PbTi2SiO8 (P3m1) (at 3 GPa) was studied in PBEsol, where its lattice constant a equals 5.818 Å, its lattice constant c equals 9.610 Å, its density equals 2.705 g/cm³, its mean distance to the nearest neighbour equals 1.724 Å, its shortest distance from Si to its first shell of neighbours equals 1.600 Å and its longest distance from Si to its first shell of neighbours equals 1.618 Å.